Compound; Space group; Case; Functional; Remark; Result
NbVAu2; P4/mmm; -; HSE06 hybrid DFT; -; "DOS within ~0.4 eV of EF 0.680 states/eV per atom; maximum phonon frequency at Γ (simulation cell) 214.1 cm-1; ΔH_mix relative to NbAu (P4/mmm) and VAu (P4/mmm) 8.520 meV per atom"
Zr4Ti3NbGe4; I-42m; -; r2SCAN+SOC; -; "DOS within ~0.4 eV of EF 0.696 states/eV per atom; ΔH_mix relative to ZrTiGe (P4/nmm) and ZrNbGe (P4/nmm) -5.025 meV per atom"
La8AgAuAl2; I4/mmm; -; GGA-PBEsol; -; DOS within ~0.4 eV of EF 1.009 states/eV per atom
Ta2Sn2S7Se; P3m1; -; rev-vdW-DF2; -; DOS within ~0.4 eV of EF 0.339 states/eV per atom
LaRhGe3; Fmm2; -; HSE06 hybrid DFT; -; DOS within ~0.4 eV of EF 0.257 states/eV per atom
CaInSn4; C2/m; -; HSE06 hybrid DFT; -; DOS within ~0.4 eV of EF 0.377 states/eV per atom
Y2Co4SiGeAs2; Amm2; -; OFR2; -; "DOS within ~0.4 eV of EF 0.556 states/eV per atom; spin polarization around the Fermi energy 16.21 %; highest spin moment of any atom 0.664 Bohr magnetons"
InCuTe2; P-42_1m; on the lattice of ScCuTe2; DFT-LDA; -; DOS within ~0.4 eV of EF 0.529 states/eV per atom
OsInO4; P2_1/c; -; optPBE-vdW; -; "DOS within ~0.4 eV of EF 0.581 states/eV per atom; spin polarization around the Fermi energy -7.01 %; highest spin moment of any atom 0.540 Bohr magnetons"
TiTaCN; P31m; -; GGA-PBEsol; -; DOS within ~0.4 eV of EF 0.388 states/eV per atom
CdPbGeO4; Pmc21; +0.8% biaxial strain in the (100) plane; AM05; -; DOS within ~0.4 eV of EF 0.126 states/eV per atom
SrCu2O3; Pmmn; -; r2SCAN meta-GGA; -; DOS within ~0.4 eV of EF 0.296 states/eV per atom
CuWSe4; P2/c; -; r2SCAN meta-GGA; -; DOS within ~0.4 eV of EF 0.482 states/eV per atom
MgMoSe4; C2/c; -1.5% biaxial strain in the (010) plane; DFT-LDA; -; "DOS within ~0.4 eV of EF 0.369 states/eV per atom; energy difference ΔE with respect to the unstrained lattice 2.866 meV per atom; average in-plane normal stress (+ tensile, − compressive) -1.266 GPa"
La6Ge2Se3S; C2; -; HSE06 hybrid DFT; -; "DOS within ~0.4 eV of EF 0.284 states/eV per atom; ΔH_mix relative to La3GeSe2 (Immm) and La3GeS2 (Immm) 2.798 meV per atom"
Li2CdTi6C3; Cm; -; r2SCAN meta-GGA; doubtful: the cells may be in different spin or electronic states, so their differences needn't come from the stated change; DOS within ~0.4 eV of EF 0.555 states/eV per atom